crystal & system & functional & remark & O(film)–W(electrode) contacts per unit interface area [per nm²] & min. contact length (film O to electrode W) [Å] & ⟨d⟩ of O(film)–W(electrode) contacts [Å] & Zr(film)–W(electrode) contacts per unit interface area [per nm²] & min. contact length (film Zr to electrode W) [Å] & ⟨d⟩ of Zr(film)–W(electrode) contacts [Å] \\
\hline
MFM capacitor at V = 0 (film: Pca21 ZrO$_{2}$ (001), both electrodes: W (110)) & 8 cation planes thick, bcc W strained to fit the film, abrupt single-domain model, polarization counted from cubic fluorite, with 1/2 O removed for each outermost cation at its top interface, polarized toward the top interface, at the interface that the polarization points away from & r²SCAN+rVV10 & not checked against measurements & 17.5 & 2.04 & 2.16 & 28.8 & 2.98 & 3.45 \\